Relaxed structures from a DFT study of interstitial H near the interface of HfO2/SiO2 on Si(001)

They can include metastable forms and reference structures, such as a clean host or a free molecule. Learned potentials proposed many of the starting structures, and made any amorphous part.

A periodic cell (H5Hf33O130Si122, charge -1), relaxed in r2SCAN:
290
Lattice="10.8885 0 0 0 10.8885 0 1.0762 -0.3654 37.9438" pbc="T T T"
O 2.905 2.699 0.173
O 8.42 8.177 0.235
Si 4.079 3.832 0.261
Si 2.086 7.018 0.321
Si 9.582 9.317 0.302
Si 1.655 1.683 0.431
Si 4.176 9.377 0.4
Si 7.331 6.989 0.453
Si 7.588 1.798 0.569
Si 9.275 3.556 0.62
Si 0.337 8.125 1.532
Si 2.907 0.026 1.625
Si 5.74 2.778 1.635
Si 8.555 0.03 1.739
Si 3.093 5.447 1.701
Si 5.717 8.173 1.703
Si 8.398 5.385 1.779
Si 0.177 2.733 1.874
Si 4.347 1.37 2.97
Si 9.866 6.787 2.991
Si 1.608 9.505 3.002
Si 7.098 9.557 3.033
Si 1.633 4.145 3.066
Si 6.998 4.105 3.136
Si 4.416 6.791 3.101
Si 9.849 1.289 3.222
Si 5.695 0.011 4.377
Si 2.997 2.725 4.371
Si 8.407 2.708 4.442
Si 0.282 5.475 4.437
Si 2.99 8.169 4.382
Si 8.47 8.154 4.358
Si 5.71 5.458 4.518
Si 0.324 10.812 4.495
Si 1.668 1.359 5.784
Si 7.04 1.353 5.777
Si 4.315 4.072 5.794
Si 9.793 4.086 5.777
Si 1.635 6.831 5.779
Si 7.118 6.827 5.795
Si 4.348 9.531 5.762
Si 9.793 9.482 5.795
Si 8.418 -0.015 7.111
Si 0.269 2.713 7.129
Si 5.691 2.717 7.135
Si 2.969 5.456 7.133
Si 5.721 8.178 7.135
Si 3.007 0.004 7.158
Si 8.446 5.441 7.162
Si 0.263 8.142 7.16
Si 9.768 1.349 8.477
Si 4.364 1.37 8.523
Si 1.613 4.102 8.49
Si 7.049 4.072 8.496
Si 4.347 6.798 8.492
Si 9.795 6.797 8.537
Si 1.619 9.517 8.498
Si 7.08 9.537 8.504
Si 11.103 -0.035 9.833
Si 2.999 2.77 9.84
Si 5.739 0.013 9.867
Si 8.392 2.694 9.852
Si 5.694 5.432 9.864
Si 11.142 5.427 9.884
Si 2.996 8.167 9.857
Si 8.414 8.165 9.88
Si 1.603 1.369 11.081
Si 9.722 4.073 11.198
Si 1.625 6.807 11.219
Si 7.03 6.805 11.227
Si 4.392 9.53 11.198
Si 7.066 1.348 11.29
Si 4.357 4.093 11.278
Si 9.748 9.524 11.273
Si 3.005 0.075 12.412
Si 11.093 2.642 12.438
Si 8.374 5.446 12.583
Si 2.998 5.501 12.61
Si 5.712 8.172 12.63
Si 11.146 8.155 12.585
Si 8.363 -0.053 12.7
Si 5.713 2.715 12.666
Si 1.555 4.031 13.717
Si 1.699 9.595 13.752
Si 4.311 1.304 13.949
Si 9.81 1.315 13.934
Si 9.763 6.801 13.943
Si 7.04 4.111 14.041
Si 4.279 6.917 14.047
Si 7.026 9.471 14.158
Si 2.642 2.506 15.077
Si 10.964 5.167 15.089
Si 0.578 0.167 15.166
Si 8.748 2.951 15.206
Si 3.3 8.766 15.24
Si 5.863 5.76 15.315
Si 5.122 10.389 15.256
Si 8.258 7.836 15.461
O 1.592 1.369 15.611
O 9.872 4.063 15.687
O 7.08 6.751 15.771
H 0.869 5.792 16.169
O 3.04 3.331 16.416
O 8.184 2.172 16.526
O 11.207 10.228 16.559
H 5.407 -0.071 16.655
O 5.088 5.422 16.707
O 2.502 8.646 16.701
O 8.924 8.112 16.94
Si 1.288 9.353 17.549
O 6.459 3.568 17.836
Si 7.833 2.725 18.013
Si 2.567 3.385 17.967
O 10.014 5.917 17.97
O 1.045 3.984 18.084
Si 5.294 4.657 18.111
Si 9.78 7.507 18.194
O 11.227 8.234 18.227
O 9.197 3.481 18.501
O 2.651 1.902 18.574
O 3.809 4.217 18.63
Si 10.475 4.505 18.654
O 1.954 10.267 18.7
O 7.38 1.534 18.979
O 5.93 5.579 19.274
Si 2.038 0.769 19.54
O 8.977 7.754 19.604
O 11.416 1.281 19.877
O 6.607 10.093 19.977
O 10.687 4.772 20.218
Si 7.478 0.561 20.26
O 9.081 0.284 20.405
Si 6.343 5.21 20.803
O 2.895 0.598 20.886
Si 10.339 1.053 21.041
O 7.781 4.541 21.066
Si 9.149 8.014 21.206
Hf 5.935 8.831 21.327
O 5.225 4.187 21.417
O 6.338 6.689 21.485
O 3.188 5.782 21.634
O 10.32 8.979 21.553
O 7.035 1.215 21.657
Hf 9.667 4.489 21.83
O 4.075 8.252 21.792
O 9.978 2.442 21.871
O 7.814 8.599 22.033
O 9.264 6.602 22.05
O 1.486 7.72 22.126
O 2.802 3.163 22.155
Si 3.828 4.396 22.176
O 10.977 0.3 22.324
Si 2.955 7.218 22.333
O 5.322 10.308 22.583
Hf 3.098 1.061 22.809
O 11.234 4.844 23.132
Hf 11.518 9.252 23.112
Hf 7.533 6.673 23.319
O 2.52 9.97 23.273
Hf 6.521 0.873 23.553
O 4.855 1.995 23.583
O 1.52 1.841 23.71
O 3.775 4.645 23.826
O 6.414 5.048 23.787
O 8.802 4.892 23.929
Hf 10.37 1.563 23.95
O 8.346 2.016 23.989
O 3.296 7.254 24.007
O 5.822 7.665 23.991
Hf 4.366 9.234 24.135
Hf 1.788 3.854 24.164
O 11.397 7.84 24.637
Hf 10.363 6.046 24.744
O 10.559 10.623 24.709
O 8.678 7.481 24.769
O 6.142 10.178 24.907
O 3.644 0.369 25.024
Hf 7.437 3.639 25
Hf 4.981 5.963 24.954
O 10.93 3.106 25.237
O 6.526 1.701 25.545
O 1.319 5.502 25.458
Hf 4.483 2.226 25.731
O 2.659 3.026 25.859
O 5.522 4.045 25.886
Hf 2.086 7.345 26
O 3.646 8.804 26.024
O 6.636 6.297 26.284
O 3.692 6.059 26.467
O 8.523 9.81 26.498
O 9.717 6.015 26.61
Hf 6.731 -0.224 26.784
O 1.372 0.806 26.796
Hf 8.227 7.622 26.769
O 1.195 9.145 26.839
Hf 10.438 10.458 26.777
O 7.933 3.792 26.887
Hf 2.924 10.497 26.897
O 9.84 1.493 27.016
Hf 0.853 2.737 27.154
O 4.624 0.882 27.325
O 6.466 8.812 27.56
Hf 6.436 4.933 27.865
O 1.869 6.929 28.044
O 9.882 7.973 28.004
O 7.196 1.174 28.178
O 10.313 3.957 28.223
O 2.196 3.764 28.259
Hf 8.807 2.526 28.394
O 4.843 3.662 28.379
Hf 3.291 5.471 28.453
O 7.917 6.238 28.537
Hf 9.851 5.89 28.773
O 5.148 6.373 28.813
O 2.659 9.774 28.841
O 10.529 10.361 28.835
Hf 11.627 8.537 28.972
Hf 5.516 1.901 29.196
O 11.714 1.878 29.291
O 7.224 3.524 29.392
Hf 5.757 8.282 29.394
O 5.381 10.499 29.615
O 3.641 1.53 29.856
O 10.955 6.974 30.104
Hf 2.231 2.995 30.195
O 9.19 1.901 30.265
O 2.709 5.111 30.283
O 7.288 8.18 30.507
Hf 3.575 10.387 30.469
Hf 10.812 0.508 30.566
O 9.393 4.695 30.809
O 4.324 8.47 30.759
O 11.671 9.403 30.852
O 5.76 2.516 31.206
Hf 7.806 3.288 31.41
O 1.819 0.903 31.602
O 0.918 3.727 31.59
O 3.389 3.391 32.019
Si 10.482 4.553 32.001
Si 7.61 8.391 32.079
O 9.756 0.057 32.213
O 6.927 4.864 32.217
Hf 11.092 7.949 32.189
O 2.202 7.342 32.267
O 9.095 7.917 32.343
Hf 2.464 5.298 32.387
O 4.335 5.992 32.412
O 7.318 9.944 32.45
Si 4.716 2.621 32.47
O 3.16 9.837 32.544
O 7.739 1.728 32.631
O 11.107 5.887 32.63
O 4.174 1.121 32.81
Hf 4.05 7.864 32.814
Si 8.324 0.26 32.924
Si 2.68 0.44 32.934
O 6.441 7.512 32.905
O 9.774 3.624 33.168
Si 6.589 5.886 33.418
O 5.355 3.256 33.823
O 11.288 8.886 33.951
O 1.965 0.654 34.338
O 7.971 5.856 34.279
O 2.407 5.224 34.387
H 5.579 5.673 34.437
O 8.342 0.148 34.56
Si 10.103 3.439 34.789
O 3.657 7.543 34.753
O 11.569 2.747 35.1
O 3.513 2.437 35.379
O 8.829 2.615 35.35
Si 5.12 2.76 35.358
Si 2.622 6.459 35.393
O 9.595 7.534 35.413
Si 11.018 8.311 35.417
O 6.262 1.593 35.534
Si 2 1.828 35.461
O 10.061 4.903 35.474
Si 8.931 6.082 35.518
Si 7.88 1.308 35.576
O 1.251 7.225 35.801
O 5.441 3.784 36.603
O 10.984 9.366 36.691
O 1.919 1.16 36.944
O 3.017 5.84 36.866
O 8.081 6.006 36.919
O 8.223 0.796 37.07
H 5.893 9.605 37.143
H 10.899 3.575 37.254
O 4.164 7.883 37.874

A periodic cell (H5Hf33O130Si122, charge -1), relaxed in r2SCAN:
290
Lattice="10.8885 0 0 0 10.8885 0 1.0762 -0.3654 37.9438" pbc="T T T"
O 2.937 2.691 0.216
O 8.364 8.059 0.206
Si 4.091 3.842 0.302
Si 2.039 7.015 0.327
Si 9.487 9.239 0.251
Si 7.259 6.893 0.449
Si 4.158 9.344 0.422
Si 1.724 1.632 0.482
Si 7.564 1.767 0.547
Si 9.222 3.558 0.64
Si 0.284 8.117 1.518
Si 2.923 -0.013 1.685
Si 8.517 -0.015 1.709
Si 5.734 2.751 1.653
Si 3.056 5.443 1.708
Si 5.69 8.127 1.713
Si 0.166 2.711 1.828
Si 8.338 5.347 1.835
Si 4.347 1.351 3.003
Si 9.829 6.771 2.994
Si 1.566 9.479 3.011
Si 7.069 9.528 3.032
Si 1.599 4.122 3.058
Si 4.376 6.772 3.118
Si 9.824 1.266 3.182
Si 6.957 4.067 3.183
Si 5.684 -0.016 4.395
Si 2.97 2.71 4.376
Si 8.392 2.671 4.446
Si 0.253 5.454 4.434
Si 2.951 8.148 4.395
Si 8.443 8.137 4.366
Si 5.665 5.434 4.54
Si 0.29 10.804 4.49
Si 1.642 1.341 5.785
Si 7.029 1.325 5.792
Si 4.279 4.05 5.814
Si 9.771 4.061 5.777
Si 1.605 6.804 5.787
Si 7.089 6.805 5.801
Si 4.321 9.51 5.769
Si 9.768 9.469 5.798
Si 8.401 -0.038 7.128
Si 0.249 2.695 7.135
Si 5.671 2.694 7.14
Si 2.939 5.436 7.15
Si 5.696 8.157 7.143
Si 2.983 -0.013 7.162
Si 8.423 5.418 7.163
Si 0.238 8.125 7.163
Si 4.343 1.349 8.529
Si 9.751 1.331 8.487
Si 1.589 4.081 8.505
Si 7.029 4.051 8.502
Si 4.325 6.779 8.501
Si 9.772 6.777 8.54
Si 1.599 9.498 8.502
Si 7.057 9.515 8.514
Si 11.088 -0.053 9.841
Si 2.983 2.752 9.848
Si 5.72 -0.005 9.876
Si 8.375 2.677 9.859
Si 5.677 5.413 9.871
Si 11.121 5.412 9.894
Si 8.395 8.144 9.888
Si 2.978 8.151 9.864
Si 1.589 1.35 11.089
Si 9.705 4.055 11.208
Si 1.608 6.791 11.226
Si 7.014 6.785 11.236
Si 4.376 9.51 11.208
Si 7.05 1.331 11.297
Si 4.343 4.075 11.286
Si 9.732 9.506 11.278
Si 2.992 0.058 12.421
Si 11.081 2.626 12.445
Si 8.36 5.429 12.593
Si 2.986 5.487 12.617
Si 11.133 8.142 12.593
Si 5.699 8.155 12.64
Si 8.351 -0.068 12.707
Si 5.701 2.699 12.674
Si 1.546 4.014 13.722
Si 1.688 9.579 13.762
Si 9.801 1.298 13.942
Si 9.752 6.786 13.949
Si 4.3 1.287 13.954
Si 7.029 4.093 14.051
Si 4.269 6.898 14.059
Si 7.018 9.454 14.166
Si 2.637 2.494 15.084
Si 10.957 5.154 15.092
Si 0.572 0.156 15.178
Si 8.742 2.937 15.211
Si 3.293 8.75 15.246
Si 5.859 5.743 15.327
Si 5.114 10.373 15.261
Si 8.255 7.821 15.472
O 1.584 1.361 15.619
O 9.864 4.051 15.69
O 7.075 6.737 15.777
H 0.863 5.78 16.171
O 3.046 3.321 16.419
O 8.188 2.158 16.535
O 11.207 10.22 16.574
H 5.397 -0.086 16.661
O 5.096 5.405 16.724
O 2.502 8.636 16.71
O 8.923 8.094 16.95
Si 1.29 9.344 17.56
O 6.471 3.552 17.855
Si 7.847 2.711 18.024
Si 2.579 3.373 17.972
O 10.021 5.904 17.981
O 1.057 3.973 18.088
Si 5.307 4.642 18.13
Si 9.785 7.494 18.205
O 11.232 8.222 18.234
O 9.212 3.467 18.508
O 2.664 1.886 18.571
O 3.821 4.2 18.641
Si 10.489 4.493 18.663
O 1.959 10.256 18.712
O 7.404 1.514 18.986
O 5.945 5.565 19.29
Si 2.053 0.76 19.547
O 8.993 7.747 19.619
O 11.436 1.281 19.889
O 6.638 10.079 19.996
O 10.709 4.761 20.225
Si 7.504 0.551 20.274
O 9.106 0.279 20.428
Si 6.374 5.203 20.817
O 2.917 0.592 20.89
Si 10.367 1.05 21.059
O 7.813 4.533 21.074
Si 9.18 8.011 21.219
Hf 5.966 8.822 21.349
O 5.258 4.18 21.437
O 6.378 6.685 21.492
O 10.356 8.973 21.559
O 7.056 1.215 21.663
O 3.221 5.772 21.652
Hf 9.697 4.483 21.845
O 4.104 8.243 21.798
O 10.01 2.438 21.893
O 9.299 6.599 22.063
O 1.518 7.71 22.142
O 7.85 8.597 22.052
O 2.833 3.154 22.165
Si 3.86 4.385 22.193
O 11.014 0.296 22.337
Si 2.988 7.209 22.346
O 5.337 10.314 22.588
Hf 3.137 1.054 22.811
O 11.274 4.833 23.143
Hf 0.664 9.247 23.123
Hf 7.572 6.679 23.337
O 2.555 9.967 23.29
Hf 6.547 0.871 23.559
O 4.885 1.998 23.593
O 1.565 1.826 23.734
O 3.806 4.632 23.844
O 6.447 5.055 23.792
O 8.838 4.888 23.935
Hf 10.407 1.552 23.971
O 8.379 1.999 23.999
O 3.334 7.247 24.021
O 5.853 7.67 23.986
Hf 4.401 9.234 24.149
Hf 1.817 3.843 24.182
O 11.441 7.839 24.652
O 10.59 10.603 24.715
Hf 10.404 6.047 24.75
O 8.719 7.476 24.787
O 6.191 10.17 24.901
O 3.698 0.365 25.042
Hf 7.467 3.634 24.991
Hf 5.011 5.965 24.959
O 10.97 3.093 25.248
O 1.363 5.499 25.466
O 6.552 1.697 25.555
Hf 4.517 2.233 25.748
O 2.689 3.034 25.907
O 5.556 4.049 25.889
Hf 2.131 7.335 26.017
O 3.685 8.8 26.034
O 6.667 6.314 26.283
O 3.745 6.058 26.493
O 8.563 9.782 26.52
O 9.767 6.012 26.611
Hf 6.788 -0.231 26.776
O 1.406 0.788 26.785
Hf 8.281 7.599 26.8
Hf 10.482 10.435 26.782
O 7.96 3.8 26.866
O 1.244 9.132 26.855
Hf 2.968 10.499 26.905
O 9.869 1.464 27.008
Hf 0.905 2.734 27.171
O 4.635 0.911 27.357
O 6.455 8.84 27.57
Hf 6.463 4.948 27.849
O 9.932 7.962 28.027
O 10.352 3.914 28.147
O 1.933 6.938 28.074
O 7.204 1.157 28.195
O 2.182 3.864 28.321
Hf 8.828 2.511 28.366
O 4.853 3.675 28.381
Hf 3.358 5.506 28.503
O 7.984 6.196 28.52
Hf 9.915 5.829 28.792
O 5.209 6.416 28.817
O 10.586 10.348 28.844
O 2.721 9.763 28.853
Hf 11.678 8.531 28.976
Hf 5.537 1.917 29.211
O 0.942 1.861 29.262
O 7.221 3.509 29.345
Hf 5.702 8.359 29.398
O 5.349 10.509 29.664
O 3.684 1.54 29.912
O 11.024 6.96 30.113
O 9.27 1.866 30.192
Hf 2.288 3.021 30.19
O 3.006 5.155 30.404
O 7.303 8.275 30.396
Hf 10.854 0.542 30.542
Hf 3.543 10.4 30.52
O 9.458 4.655 30.61
O 4.322 8.49 30.884
O 0.877 9.39 30.871
O 5.727 2.636 31.246
O 11.774 3.94 31.304
Hf 7.767 3.498 31.354
O 1.87 0.937 31.606
O 6.858 5.172 31.903
Si 7.638 8.589 31.947
Si 10.335 4.445 32.067
Hf 11.067 7.9 32.127
O 9.87 0.153 32.239
O 3.312 3.418 32.153
O 2.279 7.232 32.238
O 9.101 8.036 32.212
O 7.405 10.166 32.218
Hf 2.234 5.216 32.382
Si 4.704 2.699 32.525
O 7.898 1.934 32.586
O 11.03 5.849 32.61
H 8.901 4.424 32.716
O 3.146 9.906 32.678
Si 8.404 0.423 32.844
O 6.487 7.779 32.838
O 4.201 1.186 32.88
Si 2.685 0.547 32.984
Hf 3.933 7.975 32.96
O 4.729 6.096 33.089
Si 6.36 6.112 33.094
O 10.66 3.303 33.296
O 5.386 3.385 33.844
O 11.213 8.708 33.946
O 1.912 0.834 34.34
O 2.343 5.251 34.359
O 7.281 5.834 34.422
O 8.284 0.165 34.463
O 3.291 7.695 34.827
Si 10.297 3.388 34.863
O 9.747 4.885 35.228
O 9.269 7.453 35.241
O 9.027 2.496 35.333
O 3.609 2.449 35.435
Si 5.194 2.843 35.382
Si 8.571 6.001 35.415
Si 2.391 6.466 35.417
Si 10.754 8.137 35.368
Si 7.95 1.308 35.543
O 6.358 1.706 35.509
Si 2.097 1.86 35.588
O 11.713 2.874 35.567
O 11.791 6.98 35.82
O 10.781 9.234 36.609
O 5.47 3.837 36.657
O 2.899 5.875 36.86
O 7.953 5.905 36.932
O 8.222 0.758 37.041
O 2.1 0.99 36.966
H 5.871 9.587 37.168
H 10.714 3.785 37.308
O 4.138 7.864 37.879

A periodic cell (H5Hf33O130Si122, charge +1), relaxed in r2SCAN:
290
Lattice="10.8885 0 0 0 10.8885 0 1.0762 -0.3654 37.9438" pbc="T T T"
O 2.874 2.726 0.113
O 8.324 8.114 0.17
Si 4.052 3.852 0.286
Si 9.474 9.264 0.258
Si 1.617 1.73 0.429
Si 2.02 7.05 0.372
Si 4.116 9.386 0.419
Si 7.2 6.986 0.504
Si 7.545 1.808 0.636
Si 9.201 3.584 0.634
Si 0.257 8.149 1.538
Si 2.844 0.049 1.619
Si 8.514 0.008 1.736
Si 5.683 2.784 1.667
Si 3.047 5.465 1.715
Si 8.317 5.399 1.798
Si 5.644 8.207 1.755
Si 0.13 2.767 1.863
Si 4.283 1.378 2.986
Si 9.798 6.802 2.999
Si 1.542 9.532 3.001
Si 1.583 4.165 3.076
Si 4.357 6.805 3.132
Si 7.049 9.576 3.062
Si 9.811 1.297 3.205
Si 6.942 4.112 3.165
Si 5.645 0.032 4.394
Si 2.944 2.743 4.384
Si 8.367 2.71 4.442
Si 0.229 5.496 4.441
Si 2.925 8.191 4.388
Si 8.42 8.169 4.378
Si 5.659 5.472 4.541
Si 0.278 10.838 4.504
Si 1.624 1.377 5.798
Si 6.997 1.371 5.788
Si 4.266 4.086 5.809
Si 9.749 4.097 5.778
Si 7.072 6.841 5.812
Si 1.581 6.851 5.787
Si 4.298 9.545 5.768
Si 9.749 9.503 5.803
Si 8.376 0.003 7.12
Si 0.228 2.733 7.137
Si 5.651 2.736 7.144
Si 2.923 5.477 7.139
Si 5.675 8.196 7.143
Si 2.967 0.022 7.167
Si 8.407 5.454 7.168
Si 0.219 8.164 7.17
Si 4.329 1.385 8.53
Si 9.729 1.367 8.483
Si 1.574 4.121 8.497
Si 7.012 4.089 8.504
Si 4.306 6.815 8.498
Si 9.757 6.813 8.543
Si 1.582 9.534 8.506
Si 7.04 9.554 8.509
Si 11.068 -0.015 9.836
Si 2.968 2.79 9.842
Si 5.707 0.032 9.875
Si 8.359 2.713 9.858
Si 11.11 5.449 9.891
Si 5.66 5.452 9.868
Si 2.962 8.186 9.863
Si 8.38 8.184 9.883
Si 1.574 1.387 11.08
Si 9.694 4.092 11.201
Si 1.595 6.828 11.225
Si 7 6.825 11.229
Si 4.364 9.544 11.204
Si 7.038 1.365 11.294
Si 4.328 4.111 11.279
Si 9.717 9.543 11.275
Si 2.978 0.093 12.411
Si 11.07 2.663 12.437
Si 2.974 5.521 12.611
Si 8.351 5.471 12.581
Si 5.689 8.191 12.637
Si 11.12 8.181 12.588
Si 8.339 -0.032 12.705
Si 5.688 2.735 12.665
Si 1.536 4.048 13.716
Si 1.678 9.616 13.756
Si 4.29 1.319 13.943
Si 9.796 1.334 13.934
Si 9.742 6.824 13.944
Si 7.023 4.131 14.033
Si 4.261 6.928 14.051
Si 7.007 9.492 14.164
Si 2.63 2.524 15.069
Si 10.948 5.19 15.082
Si 0.567 0.194 15.173
Si 8.739 2.981 15.19
Si 3.286 8.778 15.231
Si 5.858 5.776 15.311
Si 5.1 10.407 15.255
Si 8.243 7.856 15.466
O 1.578 1.398 15.629
O 9.856 4.091 15.697
O 7.066 6.772 15.782
H 0.853 5.816 16.164
O 3.06 3.352 16.404
O 8.177 2.203 16.517
O 11.201 10.253 16.572
H 5.376 -0.049 16.657
O 5.107 5.418 16.717
O 2.492 8.65 16.698
O 8.908 8.12 16.958
Si 1.284 9.363 17.538
Si 2.588 3.4 17.948
O 6.468 3.565 17.905
Si 7.854 2.734 18.006
O 10.021 5.927 17.983
O 1.062 3.988 18.078
Si 5.302 4.663 18.118
Si 9.784 7.519 18.19
O 11.223 8.255 18.241
O 9.215 3.487 18.517
O 2.68 1.913 18.556
O 3.818 4.228 18.642
Si 10.495 4.51 18.632
O 1.964 10.266 18.701
O 7.447 1.516 18.966
O 5.932 5.596 19.291
Si 2.063 0.778 19.504
O 9.002 7.748 19.631
O 11.451 1.302 19.875
O 6.664 10.088 19.978
Si 7.53 0.562 20.245
O 10.719 4.771 20.209
O 9.124 0.27 20.444
Si 6.368 5.203 20.798
O 2.925 0.608 20.861
Si 10.39 1.053 21.038
O 7.815 4.558 21.09
Si 9.188 8.005 21.22
Hf 5.988 8.811 21.29
O 5.271 4.165 21.433
O 6.355 6.672 21.513
O 7.07 1.23 21.639
O 10.343 8.979 21.6
O 3.241 5.778 21.66
Hf 9.709 4.485 21.802
O 10.024 2.435 21.891
O 4.137 8.254 21.902
O 7.838 8.575 22.044
O 9.321 6.6 22.088
O 2.826 3.168 22.16
Si 3.874 4.382 22.18
O 1.536 7.717 22.15
O 11.056 0.308 22.323
Si 2.999 7.202 22.367
O 5.394 10.286 22.566
Hf 3.125 1.057 22.763
O 11.275 4.836 23.136
Hf 0.686 9.26 23.114
Hf 7.563 6.645 23.315
O 2.58 9.982 23.285
Hf 6.564 0.867 23.514
O 4.882 1.968 23.569
O 1.58 1.838 23.736
O 3.828 4.61 23.843
O 6.45 5.018 23.823
Hf 10.424 1.565 23.931
O 8.396 2.003 24.001
O 8.843 4.885 23.952
O 3.327 7.217 24.046
O 5.864 7.625 24.042
Hf 4.43 9.205 24.107
Hf 1.83 3.852 24.155
Hf 10.417 6.064 24.701
O 11.448 7.861 24.659
O 10.627 10.632 24.727
O 8.708 7.478 24.772
O 6.204 10.165 24.884
Hf 7.495 3.626 24.998
Hf 5.017 5.941 24.973
O 3.699 0.359 25.07
O 10.982 3.092 25.249
O 6.561 1.692 25.534
O 1.358 5.503 25.454
Hf 4.523 2.222 25.694
O 2.699 3.037 25.893
O 5.576 4.035 25.944
Hf 2.14 7.337 25.998
O 3.701 8.789 26.021
O 6.679 6.308 26.318
O 3.741 6.037 26.508
O 8.589 9.799 26.508
O 9.775 6.024 26.586
Hf 6.809 -0.213 26.733
Hf 8.28 7.618 26.756
Hf 10.514 10.431 26.769
O 1.444 0.798 26.872
O 7.981 3.77 26.903
O 1.275 9.145 26.866
Hf 3.014 10.493 26.893
O 9.914 1.469 27.026
Hf 0.927 2.738 27.126
O 4.675 0.927 27.353
O 6.475 8.855 27.549
Hf 6.483 4.952 27.864
O 9.968 7.983 27.987
O 1.907 6.91 28.062
O 7.244 1.17 28.183
O 10.372 3.935 28.201
Hf 8.867 2.512 28.34
O 2.226 3.792 28.317
O 4.895 3.698 28.481
Hf 3.353 5.485 28.484
O 8.018 6.192 28.533
Hf 9.954 5.895 28.697
O 5.196 6.418 28.843
O 2.764 9.725 28.868
O 10.603 10.362 28.87
Hf 0.821 8.537 28.968
Hf 5.559 1.879 29.181
O 0.87 1.901 29.381
O 7.297 3.54 29.387
Hf 5.734 8.356 29.369
O 5.383 10.516 29.658
O 3.699 1.527 29.897
O 11.035 6.968 30.102
Hf 2.334 2.994 30.202
O 9.193 1.887 30.29
O 2.856 5.13 30.372
O 7.352 8.235 30.354
Hf 3.58 10.38 30.524
Hf 10.881 0.508 30.571
O 9.536 4.667 30.772
O 4.403 8.504 30.902
O 0.9 9.391 30.883
O 5.902 2.448 31.252
Hf 7.922 3.342 31.278
O 1.918 0.874 31.604
O 1.061 3.691 31.698
Si 7.692 8.424 31.914
O 3.551 3.415 32.038
Si 10.583 4.511 31.992
O 7.052 4.948 32.068
Hf 11.16 7.881 32.132
O 2.387 7.224 32.248
O 9.161 7.899 32.183
O 9.896 0.132 32.325
O 7.454 9.994 32.289
Si 4.841 2.586 32.501
Hf 2.529 5.199 32.463
O 11.228 5.836 32.628
O 3.169 9.846 32.704
O 7.851 1.749 32.753
O 6.504 7.618 32.761
O 4.232 1.115 32.859
O 4.721 5.964 32.947
Si 8.448 0.171 32.98
Si 2.712 0.486 32.992
Hf 4.031 7.978 32.966
O 9.765 3.613 33.109
Si 6.366 5.967 33.097
H 8.07 2.233 33.584
O 5.476 3.255 33.85
O 11.171 8.723 33.925
O 1.898 0.792 34.314
O 2.434 5.196 34.42
O 7.181 5.83 34.499
O 8.235 0.034 34.586
Si 9.984 3.447 34.77
O 3.394 7.621 34.811
O 8.714 2.478 35.133
O 11.485 2.87 35.111
O 9.247 7.453 35.225
O 3.482 2.532 35.315
Si 5.108 2.775 35.391
O 9.59 4.887 35.355
Si 2.43 6.45 35.447
Si 10.743 8.132 35.361
Si 1.953 1.946 35.466
Si 8.456 6.067 35.5
Si 7.79 1.195 35.638
O 6.189 1.527 35.556
O 11.804 6.964 35.709
O 5.457 3.79 36.611
O 10.801 9.218 36.594
O 1.875 1.252 36.919
O 2.864 5.892 36.906
O 7.817 6.026 36.985
O 8.227 0.796 37.102
H 10.721 3.594 37.22
H 5.845 9.594 37.152
O 4.117 7.884 37.868
